[HSE06 hybrid DFT] strontium manganese iron oxide (Sr3Mn2FeO9) [P3m1, no. 156]: electronic DOS in a window of about ±0.4 eV centered on the Fermi energy = 0.138 states/eV per atom, spin polarisation of the electronic states near the Fermi level = 84.79 %, highest spin magnetic moment among all atomic sites = 3.580 μB
[HSE03] Cr2C [R-3m], (11-20) surface, 5.5 Å film (remark: doubtful: it includes the strain energy of another functional's geometry): surface energy σ = 3.54 J/m2
[r2SCAN+rVV10] Rh3Co7 [Cm], Ag substituting for Rh (next to 10 Co and 2 Rh), 1 in 9: electronic DOS in a window of about ±0.4 eV centered on the Fermi energy = 0.822 states/eV per atom, spin polarisation of the electronic states near the Fermi level = -58.78 %, cell spin magnetic moment = 45.32 μB, highest spin magnetic moment among all atomic sites = 2.054 μB
[r2SCAN meta-GGA] intermetallic YbPdCu4 [F-43m, no. 216]: lattice parameter a = 6.990 Å; vs observed: a = 7.04 Å (AuBe5 type)
[r2SCAN meta-GGA] Ge3 O1 Y5 [P63/mcm, no. 193], N_{O}, 1 in 4: electronic DOS in a window of about ±0.4 eV centered on the Fermi energy = 0.328 states/eV per atom
[DFT (PBEsol)] Ir8 O15 Si1 [P1, no. 1], middle pair: shortest Si–Si distance = 2.794 Å
[r2SCAN meta-GGA] RbScFeCl6 [P312]: lattice parameter a = 6.462 Å, c-axis lattice parameter = 7.353 Å
[DFT (PBEsol)] magnesium zinc telluride (MgZn2Te3) [C2221, no. 20]: E_form = -0.53 eV atom⁻¹